Calculated properties

When one triplet O2 molecule in amorphous SiO_x (x = 1.5) in a supercell of composition Si44O66 (at one cell's lowest site, centred 2.83 Å from the nearest atom of the undisturbed glass, closest contact O to O 2.88 Å, at rest) is calculated with r2SCAN+rVV10 (remark: the glass is a bond-switching model; the search can miss sites where the gas takes an electron or reacts), the net molecular charge (Bader) is -0.02 e, the molecular spin population as a fraction of that of the isolated molecule is 0.99, the internuclear distance of the molecule's bond is 1.224 angstrom, the displacement of the most displaced atom of the amorphous host is 0.07 angstrom and the glass-network distortion energy ΔE_dist is 0.01 eV.
When Mo(N(CH3)2)4 adsorbed on Si-terminated tetragonal MoSi2(112) precovered with 19.4 Mo per nm² (1.65 nm² cell) is calculated with optB88-vdW//rev-vdW-DF2 (remark: the same calculation in rev-vdW-DF2 missed its lab check on clean surfaces), the E_ads (negative if bound) is -5.18 eV.
We ran r2SCAN+rVV10 on tetragonal (P42/nmc) HfO2 doped with Ca on 3.12% of the cation sites, with compensating vacancies on 1.56% and uncompensated vacancies on 3.12% of the O sites (stress-free, one quasi-random Hf31CaO61 cell) (remark: the tetragonal cell is distorted, and is tetragonal only on average) and found that its Born effective charge Z* of Ca (average) is 2.64 e, its Born effective charge Z* of Hf (average) is 5.10 e and its Born effective charge Z* of O (average) is -2.63 e.
We ran r2SCAN+rVV10 on polar orthorhombic (Pca21) HfO2 with Y on 6.25% of the cation sites and compensating vacancies on 1.56% of the O sites, with the dopants filling adjacent cation planes in turn, normal to the polar phase's c axis (stress-free, Hf30Y2O63 cell, uniform polarization reversal with oxygen crossing the cation planes, through Pbcm) (remark: this method missed its lab check; real films switch at far lower fields) and found that its ideal coercive field from the steepest point of the switching energy profile, forward is 16.7 MV/cm and its theoretical intrinsic coercivity from the steepest slope of the polarization-reversal path, backward is 16.7 MV/cm.